{"compound": "FrTlTe2", "space_group": "I4/mcm", "method": "r2SCAN shifted to the HSE06 gap with spin–orbit coupling", "refractive index in the long-wavelength limit": 2.78, "optical dielectric constant": 7.71, "589 nm refractive index": 3.25, "optical anisotropy Δn in the long-wavelength limit": 0.382, "Δn(589 nm)": 0.885, "direct absorption onset at α = 1 μm⁻¹ [eV]": 1.66}
{"compound": "C22H18N4O6", "space_group": "P-1", "method": "r2SCAN+rVV10 shifted to the HSE06 gap", "refractive index in the long-wavelength limit": 1.90, "optical dielectric constant": 3.63, "589 nm refractive index": 2.01, "optical anisotropy Δn in the long-wavelength limit": 0.642, "Δn(589 nm)": 0.803, "Abbe value": 9.2}